Within SevenNet-l3i5 (machine-learned potential), BaCa3O4 in Pm-3m, No. 221 (lattice fixed to that of SrCa3O4) is found to have a modulus of rigidity (Hill average) of 62.07 GPa, a VRH Young's modulus of 159.5 GPa, an elastic constant C11 of 254.9 GPa, an elastic constant C12 of 58.14 GPa, an elastic constant C44 of 45.19 GPa and a VRH Poisson's ratio of 0.285.
Within PBEsol, Cd3Hg2S3Te2 in I-4m2, No. 119 is found to have a bulk modulus K of 52 GPa.
Within PET-OMAD-S (machine-learned potential), Au3Bi3Te5Se in Cm (remark: doubtful: the cells may differ in a second way, such as a distortion that only some of them made, so their differences needn't come from the stated change) is found to have a cell volume per atom of 29.1 Å^3/atom.
B5AlN4P2 in R3, No. 146 ((0001) plane strained biaxially by +0.5%) was studied in r2SCAN, where its directionally averaged hole effective mass (harmonic mean) equals 0.803 m_0, its energy relative to the unstrained structure equals 0.855 meV per atom and its half-trace of the in-plane stress tensor (compression negative) equals 3.294 GPa.
Within r2SCAN, NaYAg2Cl6 in R3, No. 146 (pressure: 6 GPa) is found to have a cell volume per atom of 22.1 Å^3/atom.
Within HSE06, Zr2V2C3N in R-3m, No. 166 is found to have a bulk modulus K of 283 GPa.
Within r2SCAN, pyrite-type GeN2 ((001) plane strained biaxially by -1%) is found to have a crystallographic density Dx of 6.609 g/cc, a mean nearest-neighbor separation of 1.632 angstrom, a d_min(N–first shell) of 1.453 angstrom, a maximum first-shell N–neighbour separation r_max of 1.453 angstrom and a relative change in the (001) interplanar spacing of 0.489 %.
Sr2Zr3O8 in C2/m, No. 12 (pressure: 12 GPa) was studied in r2SCAN, where its electron effective mass m* equals 1.21 m_0.
Within r2SCAN, AgAu8In3 in R3m, No. 160 is found to have a cell volume per atom of 20.2 Å^3/atom.
Ga2STe2 in Imm2, No. 44 was studied in LDA, where its directionally averaged hole effective mass (harmonic mean) equals 0.384 m_0.
Within HSE06, RbPbRhF6 in F-43m, No. 216 is found to have a calculated electronic band gap of 4.05 eV.
When WSnO4 (Pnna) is measured, the band gap is 1.7 eV (α, orthorhombic). WSnO4 in Pnna was studied in HSE06, where its calculated electronic band gap equals 2.17 eV.